When W2VMoC4 (R3m) (on the lattice of Ti2VMoC4) is calculated with r²SCAN, the mean distance to the nearest neighbour is 2.130 Å and the mean distance from the W site to its 6 nearest neighbours is 2.157 Å. We ran r²SCAN on AuMgCu2 (P4/mmm) (lattice fixed to that of AuAgCu2) and found that its mean distance to the nearest neighbour is 2.692 Å and its mean distance from the Mg site to its 12 nearest neighbours is 2.740 Å.